Simulation summary

Zn impurity at the fcc-Cu Σ13(510)[001] STGB, substituting for Cu 2.2 Å from the boundary plane, one solute atom per 0.98 nm²
functional: r2SCAN meta-GGA
remark: this method missed its lab check
dopant or impurity segregation energy, bulk Cu substitutional site as zero (negative if trapped): -0.06 eV